First-principles data

PET-OMat-S (machine-learned potential) predicts that tetragonal Sr4As2N in I4/mmm, No. 139 has an elastic constant C44 of 22.57 GPa, a Poisson's ratio (Hill average) of 0.282, a longitudinal speed of sound in a polycrystal of 4.114 km/s, a transverse speed of sound in a polycrystal of 2.265 km/s and an elastic Debye temperature of 245.3 K.
SevenNet-0 (machine-learned potential) predicts that Sc2ZnGeO6 in R-3 has an elastic constant C44 of 54.16 GPa, a Poisson's ratio (Hill average) of 0.307, a longitudinal speed of sound in a polycrystal of 6.760 km/s, a transverse speed of sound in a polycrystal of 3.564 km/s and an elastic Debye temperature of 530.9 K.
SevenNet-l3i5 (machine-learned potential) gives tetragonal Ta3W2Nb intermetallic in P4/mmm, No. 123 an elastic constant C44 of 34.03 GPa, a Poisson's ratio (Hill average) of 0.414, a longitudinal speed of sound in a polycrystal of 4.057 km/s, a transverse speed of sound in a polycrystal of 1.554 km/s and an elastic Debye temperature of 202.3 K.
PET-MAD-S 1.6 (machine-learned potential) predicts that tetragonal lithium copper titanium sulfide Li2Cu2TiS4 in I-42m, No. 121 has an elastic constant C44 of 13.59 GPa, a Poisson's ratio (Hill average) of 0.296, a longitudinal speed of sound in a polycrystal of 4.770 km/s, a transverse speed of sound in a polycrystal of 2.566 km/s and an elastic Debye temperature of 320.2 K.
PET-OMAD-S (machine-learned potential) predicts that tetragonal AgCuBi intermetallic in I4mm, No. 107 has an elastic constant C44 of 16.92 GPa, a Poisson's ratio (Hill average) of 0.416, a longitudinal speed of sound in a polycrystal of 3.073 km/s, a transverse speed of sound in a polycrystal of 1.167 km/s and an elastic Debye temperature of 147.3 K.
GGA-PBEsol predicts that rhombohedral chromium boride CrB3 in R-3m, No. 166 has an elastic constant C44 of 238.0 GPa, a Poisson's ratio (Hill average) of 0.226, a longitudinal speed of sound in a polycrystal of 10.59 km/s, a transverse speed of sound in a polycrystal of 6.297 km/s and an elastic Debye temperature of 1048 K.
PET-OMat-S (machine-learned potential) predicts that trigonal Al8P7As in P3m1, No. 156 has an elastic constant C44 of 38.46 GPa, a Poisson's ratio (Hill average) of 0.261, a Vickers hardness (empirical estimate) of 6.852 GPa, a longitudinal speed of sound in a polycrystal of 7.510 km/s, a transverse speed of sound in a polycrystal of 4.273 km/s and an elastic Debye temperature of 511.0 K.
HISS predicts that cubic HfPd2In intermetallic in Fm-3m, No. 225 has an elastic constant C44 of 76.81 GPa and a Poisson's ratio (Hill average) of 0.363.
PET-OMat-S (machine-learned potential) gives trigonal yttrium indium tungsten oxide YInW2O8 in P-3m1, No. 164 an elastic constant C44 of 5.49 GPa, a Poisson's ratio (Hill average) of 0.338, a longitudinal speed of sound in a polycrystal of 2.954 km/s, a transverse speed of sound in a polycrystal of 1.461 km/s and an elastic Debye temperature of 178.6 K.
PET-OMAD-S (machine-learned potential) gives trigonal Zr2Ta2CN in P3m1, No. 156 an elastic constant C44 of 58.13 GPa, a Poisson's ratio (Hill average) of 0.308, a longitudinal speed of sound in a polycrystal of 5.151 km/s, a transverse speed of sound in a polycrystal of 2.714 km/s and an elastic Debye temperature of 369.0 K.
PET-OMat-S (machine-learned potential) gives tetragonal ScHfIr2 intermetallic in I4/mmm, No. 139 an elastic constant C44 of 79.85 GPa, a Poisson's ratio (Hill average) of 0.325, a longitudinal speed of sound in a polycrystal of 4.392 km/s, a transverse speed of sound in a polycrystal of 2.237 km/s and an elastic Debye temperature of 288.8 K.
GGA-PBEsol predicts that trigonal Al4B2As3Sb3 in P3m1, No. 156 has an elastic constant C44 of 29.66 GPa, a Poisson's ratio (Hill average) of 0.303, a Vickers hardness (empirical estimate) of 4.452 GPa, a longitudinal speed of sound in a polycrystal of 4.885 km/s, a transverse speed of sound in a polycrystal of 2.595 km/s and an elastic Debye temperature of 304.7 K.
PET-OMat-S (machine-learned potential) gives tetragonal RuIrCu intermetallic in P4/nmm, No. 129 an elastic constant C44 of 137.2 GPa, a Poisson's ratio (Hill average) of 0.270, a longitudinal speed of sound in a polycrystal of 5.205 km/s, a transverse speed of sound in a polycrystal of 2.922 km/s and an elastic Debye temperature of 406.4 K.
PET-OMAD-S (machine-learned potential) gives rhombohedral K4ZnBi2 intermetallic in R-3m, No. 166 an elastic constant C44 of 3.35 GPa, a highest zone-centre vibration of the computed cell of 254.7 cm⁻¹, a Poisson's ratio (Hill average) of 0.288, a longitudinal speed of sound in a polycrystal of 2.341 km/s, a transverse speed of sound in a polycrystal of 1.276 km/s and an elastic Debye temperature of 120.7 K.
MACE-MPA-0 (machine-learned potential) gives tetragonal potassium copper carbide KCuC2 in P4/mmm, No. 123 an elastic constant C44 of 3.05 GPa and a Poisson's ratio (Hill average) of 0.306.
GGA-PBEsol predicts that rhombohedral Zn3Cd2S4Te in R3m, No. 160 has an elastic constant C44 of 12.56 GPa, a Poisson's ratio (Hill average) of 0.360, a longitudinal speed of sound in a polycrystal of 4.215 km/s, a transverse speed of sound in a polycrystal of 1.972 km/s and an elastic Debye temperature of 232.9 K.
MACE-MPA-0 (machine-learned potential) predicts that Na2HgSiS4 in I-42m has an elastic constant C44 of 5.64 GPa and a Poisson's ratio (Hill average) of 0.391.
GGA-PBEsol gives cubic rubidium mercury telluride Rb2HgTe in Fm-3m, No. 225 an elastic constant C44 of 12.32 GPa, a Poisson's ratio (Hill average) of 0.256, a longitudinal speed of sound in a polycrystal of 2.243 km/s, a transverse speed of sound in a polycrystal of 1.285 km/s and an elastic Debye temperature of 126.3 K.
SevenNet-l3i5 (machine-learned potential) gives CdGeTeO6 in P312 an elastic constant C44 of 30.64 GPa, a Poisson's ratio (Hill average) of 0.315, a longitudinal speed of sound in a polycrystal of 5.361 km/s, a transverse speed of sound in a polycrystal of 2.786 km/s and an elastic Debye temperature of 399.3 K.
PET-OMat-S (machine-learned potential) gives tetragonal In2CuPS2 in I-4m2, No. 119 an elastic constant C44 of 36.33 GPa, a Poisson's ratio (Hill average) of 0.313, a longitudinal speed of sound in a polycrystal of 4.598 km/s, a transverse speed of sound in a polycrystal of 2.401 km/s and an elastic Debye temperature of 280.2 K.
PET-OMAD-S (machine-learned potential) gives rhombohedral lithium bismuth telluride LiBiTe2 in R-3m, No. 166 an elastic constant C44 of 19.20 GPa, a Poisson's ratio (Hill average) of 0.263, a longitudinal speed of sound in a polycrystal of 2.794 km/s, a transverse speed of sound in a polycrystal of 1.584 km/s and an elastic Debye temperature of 171.8 K.
PET-MAD-S 1.6 (machine-learned potential) gives MoW2N3 in R32 an elastic constant C44 of 94.98 GPa, a Poisson's ratio (Hill average) of 0.324, a longitudinal speed of sound in a polycrystal of 5.996 km/s, a transverse speed of sound in a polycrystal of 3.060 km/s and an elastic Debye temperature of 472.3 K.
PET-MAD-S 1.6 (machine-learned potential) gives tetragonal LaAu4Ag2 intermetallic in I4/mmm, No. 139 an elastic constant C44 of 20.29 GPa, a Poisson's ratio (Hill average) of 0.365, a longitudinal speed of sound in a polycrystal of 3.137 km/s, a transverse speed of sound in a polycrystal of 1.447 km/s and an elastic Debye temperature of 178.2 K.
PET-MAD-S 1.6 (machine-learned potential) gives BeHgPb2As4 in I-42m an elastic constant C44 of 35.03 GPa, a Poisson's ratio (Hill average) of 0.283, a longitudinal speed of sound in a polycrystal of 3.549 km/s, a transverse speed of sound in a polycrystal of 1.951 km/s and an elastic Debye temperature of 217.1 K.